DFT (r2SCAN) run on Σ21 (111) twist grain boundary in fcc Al finished: shortest Al–Al interatomic distance = 2.65 Å